Calculations on a surface Ru atom (bonded to 9 Ru, and to N of the adsorbate; level with the adsorbate-free surface's top heavy atom; one of 3 alike) beside intact adsorbed benzotriazole on bare Ru(0001) (coverage 0.99 per nm²) with r2SCAN ΔSCF on r2SCAN+rVV10 geometries (remark: its lab check passed, but had no case like this) yield a core-level Ru 3d5/2 binding energy (from the Fermi level, calibrated to one measured line) of 279.72 eV, a core-level Ru 3d5/2 binding-energy shift (relative to the substrate's own line) of -0.28 eV, an initial-state part of the Ru 3d5/2 shift (relative to the substrate's own line) of -0.24 eV and a final-state (screening) part of the Ru 3d5/2 shift (relative to the substrate's own line) of -0.04 eV.
Calculations on a surface Ru atom (bonded to 6 Al and 4 Ru, and to Si of the adsorbate; level with the adsorbate-free surface's top heavy atom) beside reacted SiCl4 (split into Cl2Si (on Ru) and 2 × Cl (on Al and Ru)) on bare RuAl (110) substrate (coverage = 1.00/nm2) with RPBE ΔSCF on r2SCAN+rVV10 geometries (remark: its lab check passed, but had no case like this; its calibration, in a metal, may not carry over; other products may be lower) yield a core-level Ru 3d5/2 binding energy (from the Fermi level, calibrated to one measured line) of 279.06 eV.